First-principles data

## SiOCH model surface of methylated a-SiO2 (2.8 Si-CH3/nm², 1.4 OH/nm²), reaction benzaldehyde → C7H6O(CH3)* (in which the surface's Si-C bond parts, with what it took from the surface in brackets), cell footprint 1.45 nm²
HSE06-D3(BJ)//r2SCAN+rVV10 results
remark: r2SCAN+rVV10 missed its lab check on barriers; a lower, reacted state exists; one patch of a glass that a learned potential made; the slab may have a lower form
E_a from the adsorbed state: 3.11 eV

## dimer-reconstructed Si(100)-(2×1) surface with each dimer atom capped by one Cl, etch step Cl2(g) → Cl (near the surface, with no covalent bond to it) + Cl (on a further Si), with none of the surface's bonds parted (the first reaction of Cl2 near the Si-Ge back bond of (*Ge)SiCl3; once the site has reacted with 2 Cl2; Ge in place of two of the site's Si neighbours), simulation cell with a 1.18 nm² cross-section parallel to the surface
RPBE//r2SCAN+rVV10 results
remark: r2SCAN+rVV10 missed its lab check on barriers; a higher saddle may lie on the way; another bond may react more easily; includes the strain of a crowded layer
intrinsic activation energy (relative to the adsorbed reactant): 1.87 eV
relative energy of the transition state, with the separated reactants as zero: 2.00 eV
overall barrier (largest rise from any state to a later one): 2.00 eV